Computed values

| Formula | Space group | System | lab value | Method | Remark | Formation energy [eV/atom] |
|---|---|---|---|---|---|---|
| kieserite-type H2MgO5Se | C2/c, #15 | - | H2MgO5Se (phase not stated): formation enthalpy = -1294.4 kJ/mol (298 K) | SevenNet-l3i5 (machine-learned potential) | - | -1.3 |
| Al6MoTi | C2/m, #12 | - | - | optB88-vdW | - | -0.4 |
| Bi2PdPtSc2 | R3m, #160 | - | - | PBE | - | -0.9 |
| ordered Sn0.2Ge0.1Si0.7 | R3m, #160 | - | - | rev-vdW-DF2 | - | 0.1 |
| ordered GaP0.5Sb0.5 | P3m1, #156 | - | - | PET-OMAD-S (machine-learned potential) | - | -0.2 |
| orthorhombic InS | - | started as P21/c | formation enthalpy = -140.6 kJ/mol (298 K) | PBEsol | - | -0.5 |
| FeNi | Pm-3m, #221 | - | - | optB88-vdW | doubtful: it includes the strain energy of another functional's geometry | 0.1 |
| ReSSe | P63mc | - | - | optB88-vdW | - | -0.3 |
| BiKO6Ti2 | Amm2, #38 | - | - | SevenNet-0 (machine-learned potential) | - | -2.5 |
| Co3PdSiGe | Pm | - | - | PBE | - | -0.3 |
| B3InN4 | C2/m, #12 | - | - | vdW-DF2 | - | -0.7 |
| IrNiSi2 | Pmn21, #31 | - | - | PBEsol | doubtful: it includes the strain energy of another functional's geometry | -0.7 |